Simulation summary

crystal, space group, case, theory, result
MgCdSSe, P3m1, +1% biaxial strain in the (0001) plane, evGW0@r2SCAN, computed min. direct gap 2.622 eV
Zn6TiO8, Fm-3m, +0.75% uniaxial strain along [111], HSE06, computed min. direct gap 3.279 eV
SnPb3STeSe2, Pmm2, -1% uniaxial strain along [100], HSE06, computed min. direct gap 0.703 eV
Al2PAs, P-4m2, -, HSE12s, computed min. direct gap 2.112 eV
SeO2 (selenious anhydride), Fdd2, -, HSE06, computed min. direct gap 4.755 eV
K3ClBr2, P-3m1, at 0.5 GPa, v2-sregTM, computed min. direct gap 4.689 eV
GaBr2I, P-1, at 8 GPa, DD-r2SCANH, computed min. direct gap 4.090 eV
Rb2ZnSnTe4, I-42m, -, PBE0, computed min. direct gap 2.597 eV; Voigt–Reuss–Hill shear modulus 9.66 GPa; E_Hill 24.20 GPa; elastic stiffness constant C11 27.60 GPa; elastic stiffness constant C12 10.03 GPa; elastic stiffness constant C13 6.17 GPa
AlAsO4 (aluminum orthoarsenate), P3121, -, DD-RSH-CAM, computed min. direct gap 9.487 eV
Ba2CaS3, P-3m1, -, r2SCAN0, computed min. direct gap 4.334 eV
Na2AgAsS4, I-4, -, DSH, computed min. direct gap 3.153 eV
Ga2AlPSb2, I-4m2, on the lattice of Ga2AlPAs2, HSE06, computed min. direct gap 1.048 eV
TeS2, C2, +6.75% shear strain between [001] and [010], HSE06+D3, computed min. direct gap 2.704 eV; E_strain 6.210 meV atom⁻¹; τ_shear 0.983 GPa
Sn3SeS5, P3m1, +0.75% biaxial strain in the (0001) plane, GW (G0W0@HSE06), computed min. direct gap 2.423 eV
Mg2As2S4BrCl, Cm, -, B3LYP+SOC, computed min. direct gap 2.467 eV
Sn3GeSi, R3m, +5.4% shear strain between [1-100] and [0001], HISS, computed min. direct gap 0.231 eV; E_strain 9.546 meV atom⁻¹; τ_shear 1.956 GPa